DFT results

Compound, System, Functional, Remark, Spin-up minus spin-down s-electron count in the atomic PAW sphere [electrons], p spin population ρ_p inside the atom's PAW sphere [electrons]
amorphous InGaZnO4 (cooled at 270 K/ps), "O atom (neighbours Ga at 1.89 Å (which has 3 O), In at 2.06 Å (4 O), In at 2.21 Å (6 O); 2.41 Å from the defect) at an O vacancy holding one H (charge 0; as H on metal; the missing O was bonded to 2 In and 1 Ga; nearest metals Ga at 1.9 Å, In at 2.3 Å, Zn at 2.7 Å, In at 2.7 Å and In at 3.6 Å)", r2SCAN, a learned potential made the glass; it may ionize in a larger cell; this form is never the stable one in HSE06, 0.008, 0.055